[PBEsol] Hf4VRu (P4/mmm) (remark: not the ground state; without LO-TO splitting): top zone-centre optical mode = 187 1/cm